| crystal | space group | system | functional | remark | result | lab value |
|---|---|---|---|---|---|---|
| Mg₄IrPdGe₂ | P6̄m2 | - | SCAN | - | DOS within ~0.4 eV of E_F 0.192 states/eV per atom | - |
| Ba2MgP2 | Ibam | neutral Mg interstitial, 30-atom cell | hybrid DFT (HSE06) | - | calculated widest DOS gap near the Fermi level E_F 1.480 eV; calculated HOMO-LUMO gap 0.000 eV | - |
| rhombohedral BTO | R3m | sodium substitutional on titanium, 1/7 substitution | SCAN | - | net spin magnetisation per cell 3 μB; largest atomic spin magnetic moment 0.210 μB | - |
| Mg₂VBr₆ | C2/m | - | PET-OMat-S+D3(BJ) (machine-learned potential) | - | bulk modulus B 23 GPa | - |
| WAlO₄ | Pmmm | - | DFT (r2SCAN) | - | ΔH_f -2.49 eV/atom | - |
| CdHg₃Se₂Te₂ | R3m | (112̄0) surface, 4.5 Å thick layer | HSE12 | - | VBM depth below vacuum 5.87 eV | - |
| SrNi₂Ge₂ | I4/mmm | (101) surface, 15.3 Å thick layer | vdW-DF2 | - | calculated band gap E_g 0.00 eV | bulk SrNi2Ge2 (ThCr2Si2 type, I4/mmm): band gap 0 eV (a metal, no gap) |
| K₂CdGeO₄ | I4̄ | (100) surface, 8.8 Å thick layer | DFT (PBEsol) | - | surface energy γ 0.53 J/m² | - |
| Co₆Ni₃Cu | Amm2 | - | hybrid DFT (HSE06) | doubtful: it includes the strain energy of another functional's geometry | ΔH_f -0.04 eV/atom | - |
| Ta4Mn | I4/m | (110) surface, 5.1 Å film | r2SCAN+rVV10 | - | workfunction 4.35 eV | - |
| MgZrPdAg | F-43m | (110) surface, 18.6 Å film | TM | doubtful: it includes the strain energy of another functional's geometry | surface energy γ 1.59 J/m² | - |
| TaCo | Cmcm | (110) surface, 4.2 Å thick layer | hybrid DFT (HSE06) | doubtful: it includes the strain energy of another functional's geometry | surface energy γ 2.61 J/m² | - |
| ordered Ta₀.₈Nb₀.₂W | P4/mmm | hafnium substitutional on niobium, 1/4 substitution | DFT (r2SCAN) | - | substitution energy 0.65 eV | - |
| HfTeSe₄ | - | bromine substitutional on selenium (next to 2 Hf and 1 Te) in a sheet, 1/24 substitution | optPBE-vdW | doubtful: it includes the strain energy of another functional's geometry | substitution energy -0.18 eV | - |
| CuN3C3H4Cl | P-1 | neutral Cu-on-C antisite (site 1 of 3), 24-atom cell | r2SCAN+D3(BJ) | - | calculated widest DOS gap near the Fermi level E_F 1.687 eV; calculated HOMO-LUMO gap 0.470 eV | - |
| Hf₂InN | R3̄m | carbon substitutional on nitrogen, 1/7 substitution | MACE-MPA-0 (machine-learned potential) | - | substitution energy 1.24 eV | - |
| Sr3Ca3As4P2 | P-62m | Ge substituting for P, 1 in 6 | r2SCAN+D3(BJ)-ATM | doubtful | net spin magnetisation per cell 0.500 μB; largest atomic spin magnetic moment 0.101 μB | - |
| ZnSb₂ | P4₃2₁2 | (100) surface, 8.9 Å thick layer | DFT (PBEsol) | - | CBM depth below vacuum 4.04 eV | - |
| Ta₄ZnGaC₂ | P6̄m2 | (112̄0) surface, 7.7 Å thick layer | optB88-vdW | doubtful: it includes the strain energy of another functional's geometry | surface energy γ 2.82 J/m² | - |
| NaBeSb | P63/mmc | (11-20) surface, 4.1 Å film | hybrid DFT (HSE06) | - | ⟨d_NN⟩ 2.470 Å; slab thickness between the outermost nuclei 2.631 Å; smallest interatomic separation 2.272 Å | - |
| τ-boride Co₂₀Al₃B₆ | - | bromine substitutional on boron, 1/6 substitution | DFT (r2SCAN) | doubtful | net spin magnetisation per cell 24.12 μB | - |
| In2GaP2As | Cm | (010) surface, 8.2 Å film | r2SCAN+D3(BJ)-ATM | - | VBM depth below vacuum 5.34 eV | - |
| GaB3N2P2 | Cm | - | rev-vdW-DF2 | - | DOS within ~0.4 eV of E_F 0.104 states/eV per atom | - |
| PdAuO₂ | P6₃/mmc | neutral gold-on-palladium antisite defect, 32-atom host supercell | HISS | doubtful: the cells may be in different spin or electronic states, so their differences needn't come from the stated change | DOS within ~0.4 eV of E_F 0.338 states/eV per atom | - |
| In₅AlN₄P₂ | P3m1 | - | hybrid DFT (HSE06) | - | ΔH_f -0.03 eV/atom | - |
| BaGaSnSb₃ | P2₁/m | - | DFT (r2SCAN) | - | average distance between Sn and its 6 nearest neighbours 3.198 Å | - |
| VCo₃Si₅ | I4̄m2 | neutral vanadium-on-cobalt antisite defect (next to 8 Si), 36-atom host supercell | vdW-DF2 | - | DOS within ~0.4 eV of E_F 0.423 states/eV per atom | - |
| V2CS | R-3m | (11-20) surface, 9.1 Å film | DFT (r2SCAN) | - | workfunction 4.29 eV | - |
| rubidium hexatitanate | C2/m | - | PBEsol+DMFT | - | maximum PM-phase persistent d-shell moment 0.000 μB; largest instantaneous d-shell moment m_inst 1.183 μB | - |
| ordered ZnSe₀.₄Te₀.₆ | Imm2 | - | GW (G0W0@HSE06) | - | calculated widest DOS gap near the Fermi level E_F 2.252 eV; calculated HOMO-LUMO gap 2.252 eV | - |
| SrTl₃ | Pm3̄m | (111) surface, 14.1 Å thick layer | DFT (PBEsol) | - | surface energy γ 0.47 J/m² | - |
| Sc₂CrPt₉ | P4/mmm | manganese substitutional on scandium, 1/4 substitution | DFT (r2SCAN) | - | lattice constant a 3.939 Å; unit-cell parameter c 11.85 Å; mean dopant–neighbour distance over the 12 closest atoms 2.787 Å; change in average atomic volume -0.868 % | - |